| Crystal | Symmetry | System | Theory | Remark | Result |
|---|---|---|---|---|---|
| rutile TiO2 | - | yttrium-for-titanium substitution, net spin 1 μB at charge 0 and 0 μB at charge -1 | DD-r²SCAN + one-dimensional multiphonon theory with HSE06 coupling | depends on the cell's size; other routes probably dominate; such values missed their lab check badly, and real capture can be far faster | electron-capture cross section of the 0 charge state at room temperature, direct multiphonon process 8.6e-24 cm² |
| monoclinic ZrO2 | P21/c | bismuth-for-zirconium substitution, net spin 1 μB at charge 0 and 0 μB at charge -1 | DD-r²SCAN + one-dimensional multiphonon theory with HSE06 coupling | one charge is never the lowest (negative U); the host also self-traps holes; other routes probably dominate; such values missed their lab check badly, and real capture can be far faster | hole capture cross-section σp at room temperature via direct multiphonon emission, defect charge q = -1 before capture 5.8e-21 cm² |
| β-Si3N4 | P63/m | C on Si's site next to C on Si's site, net spin 1 μB at charge +1 and 0 μB at charge 0, in a metastable form at charge +1 | HSE06 + one-dimensional multiphonon theory | the pair isn't bound at some charges; such values missed their lab check badly, and real capture can be far faster | hole capture cross-section σp at room temperature via direct multiphonon emission, defect charge q = 0 before capture 2.6e-14 cm²; hole capture cross-section σp at 150 K via direct multiphonon emission, defect charge q = 0 before capture 3.8e-14 cm²; hole capture cross-section σp at 450 K via direct multiphonon emission, defect charge q = 0 before capture 1.9e-14 cm²; nonradiative hole capture coefficient at room temperature, direct multiphonon emission, for a centre initially in charge state 0 3e-07 cm³/s; thermal activation energy of σp near 300 K, hole capture by the defect in charge state 0 -0.02 eV |
| wurtzite AlN | P63mc | Si on Al's site next to a vacancy of N, net spin 0 μB at charge -2 and 1 μB at charge -3 | HSE06 + one-dimensional multiphonon theory | one charge is never the lowest (negative U); one vibration describes it poorly; such values missed their lab check badly, and real capture can be far faster | electron-capture cross section of the -2 charge state at room temperature, direct multiphonon process 6.7e-22 cm²; electron-capture cross section of the -2 charge state at 150 K, direct multiphonon process 2.8e-24 cm²; electron-capture cross section of the -2 charge state at 450 K, direct multiphonon process 8.2e-21 cm²; electron trapping coefficient at room temperature via direct multiphonon emission, trap charge state -2 prior to capture 1.4e-14 cm³/s; local Arrhenius activation energy of the electron-capture cross-section σn at about 300 K, trap charge -2 before capture 0.18 eV |
| zircon-type ZrSiO4 | - | vacancy on the oxygen sublattice, net spin 0 μB at charge 0 and 1 μB at charge -1 | DD-r²SCAN + one-dimensional multiphonon theory with HSE06 coupling | from an extrapolated curve; such values missed their lab check badly, and real capture can be far faster | electron-capture cross section of the 0 charge state at room temperature, direct multiphonon process 2.6e-15 cm² |
| HfZrO4 | Pc | silicon-for-hafnium substitution paired with a vacancy on the oxygen sublattice, on the O site with 2 Hf + 2 Zr neighbours at a mean 2.19 Å, net spin 1 μB at charge +1 and 0 μB at charge 0, in a metastable form at charge 0 | r²SCAN + one-dimensional multiphonon theory with HSE06 coupling | one charge is never the lowest (negative U); other routes probably dominate; such values missed their lab check badly, and real capture can be far faster | electron-capture cross section of the +1 charge state at room temperature, direct multiphonon process 1.5e-14 cm² |
| zincite (ZnO) | - | sodium-for-zinc substitution paired with a vacancy on the oxygen sublattice, net spin 1 μB at charge 0 and 0 μB at charge -1 | DD-r²SCAN + one-dimensional multiphonon theory with HSE06 coupling | one charge is never the lowest (negative U); from an extrapolated curve; other routes probably dominate; such values missed their lab check badly, and real capture can be far faster | hole capture cross-section σp at room temperature via direct multiphonon emission, defect charge q = -1 before capture 1.9e-20 cm² |
| 3C-SiC | - | copper-for-silicon substitution, net spin 2 μB at charge -1 and 1 μB at charge -2 | r²SCAN + one-dimensional multiphonon theory with HSE06 coupling | the spin is unsure; from an extrapolated curve; other routes probably dominate; such values missed their lab check badly, and real capture can be far faster | hole capture cross-section σp at room temperature via direct multiphonon emission, defect charge q = -2 before capture 3.4e-23 cm² |
| cubic Sc2O3 | Ia-3 | F on O's site, net spin 0 μB at charge +1 and 1 μB at charge 0 | HISS + one-dimensional multiphonon theory with HSE06 coupling | from an extrapolated curve; other routes probably dominate; such values missed their lab check badly, and real capture can be far faster | electron-capture cross section of the +1 charge state at room temperature, direct multiphonon process 1.3e-15 cm² |
| monoclinic HfO2 | P21/c | aluminum-for-hafnium substitution paired with a vacancy on the oxygen sublattice, on the O site with 3 Hf neighbours at a mean 2.08 Å, net spin 1 μB at charge +2 and 0 μB at charge +1, in a metastable form at charge +1 | DD-r²SCAN + one-dimensional multiphonon theory with HSE06 coupling | the host also self-traps holes; from an extrapolated curve; such values missed their lab check badly, and real capture can be far faster | hole capture cross-section σp at room temperature via direct multiphonon emission, defect charge q = +1 before capture 2.2e-17 cm² |
| cubic In2O3 | - | silver-for-indium substitution, on the In site with 6 O neighbours at a mean 2.18 Å, net spin 1 μB at charge +1 and 0 μB at charge 0, in a metastable form at charge 0 | DD-r²SCAN + one-dimensional multiphonon theory with HSE06 coupling | a lower electronic state was found; the host also self-traps holes; such values missed their lab check badly, and real capture can be far faster | hole capture cross-section σp at room temperature via direct multiphonon emission, defect charge q = 0 before capture 1.5e-16 cm² |
| alpha-Al2O3 | R-3c | Be on Al's site, net spin 1 μB at charge 0 and 0 μB at charge -1 | HSE06 + one-dimensional multiphonon theory | from an extrapolated curve; near or past the s-wave limit, so it only shows fast capture; such values missed their lab check badly, and real capture can be far faster | hole capture cross-section σp at room temperature via direct multiphonon emission, defect charge q = -1 before capture 1.7e-13 cm²; hole capture cross-section σp at 150 K via direct multiphonon emission, defect charge q = -1 before capture 3.6e-13 cm²; hole capture cross-section σp at 450 K via direct multiphonon emission, defect charge q = -1 before capture 1.1e-13 cm²; nonradiative hole capture coefficient at room temperature, direct multiphonon emission, for a centre initially in charge state -1 1.4e-06 cm³/s; thermal activation energy of σp near 300 K, hole capture by the defect in charge state -1 -0.03 eV |
| wurtzite GaN | - | fluorine-for-nitrogen substitution paired with a sulfur-for-nitrogen substitution, net spin 1 μB at charge +2 and 0 μB at charge +1 | HSE06 + one-dimensional multiphonon theory | one charge is never the lowest (negative U); the pair isn't bound at some charges; such values missed their lab check badly, and real capture can be far faster | hole capture cross-section σp at room temperature via direct multiphonon emission, defect charge q = +1 before capture 2.7e-18 cm²; hole capture cross-section σp at 150 K via direct multiphonon emission, defect charge q = +1 before capture 3e-19 cm²; hole capture cross-section σp at 450 K via direct multiphonon emission, defect charge q = +1 before capture 8.8e-18 cm²; nonradiative hole capture coefficient at room temperature, direct multiphonon emission, for a centre initially in charge state +1 2.7e-11 cm³/s; thermal activation energy of σp near 300 K, hole capture by the defect in charge state +1 0.08 eV |
| A-type La2O3 | - | nickel-for-lanthanum substitution, net spin 2 μB at charge -1 and 1 μB at charge -2, in a metastable form at charge -2 | r²SCAN + one-dimensional multiphonon theory with HSE06 coupling | it has rearranged away from the named sites; one vibration describes it poorly; the carrier changes its orbital on the way; from an extrapolated curve; such values missed their lab check badly, and real capture can be far faster | electron-capture cross section of the -1 charge state at room temperature, direct multiphonon process 5e-15 cm² |
| diamond cubic Si | - | nitrogen interstitial defect paired with an oxygen interstitial defect, net spin 1 μB at charge 0 and 0 μB at charge -1 | DD-r²SCAN + one-dimensional multiphonon theory with HSE06 coupling | one charge is never the lowest (negative U); such values missed their lab check badly, and real capture can be far faster | electron-capture cross section of the 0 charge state at room temperature, direct multiphonon process 3.1e-14 cm² |
| InGaZnO4 | P2/m | Zn on Ga's site next to a vacancy of Ga, with its cations ordered, net spin 2 μB at charge 0 and 1 μB at charge -1 | HSE06 + one-dimensional multiphonon theory | the carrier changes its orbital on the way; one vibration describes it poorly; such values missed their lab check badly, and real capture can be far faster | electron-capture cross section of the 0 charge state at room temperature, direct multiphonon process 1.3e-16 cm²; electron-capture cross section of the 0 charge state at 150 K, direct multiphonon process 1.3e-16 cm²; electron-capture cross section of the 0 charge state at 450 K, direct multiphonon process 1.1e-16 cm²; electron trapping coefficient at room temperature via direct multiphonon emission, trap charge state 0 prior to capture 3e-09 cm³/s; local Arrhenius activation energy of the electron-capture cross-section σn at about 300 K, trap charge 0 before capture 0.00 eV |